First-principles data

Task: estimate the HSE06 result for ordered Ge₀.₉Si₀.₁ (I4̄m2) ([001], [100] shear strain component = +1.2%) (remark: doubtful: the step to a band edge, which was taken from another method's bands, may not hold here).
Answer: theoretical lowest direct band-gap energy E_dir 0.898 eV